Computed values

According to optB88-vdW, TaMo2Ni in R-3m has a density of states within about 0.2 eV of the Fermi level of 0.943 states/eV per atom and a mean Fermi velocity of 3.983 10⁵ m/s.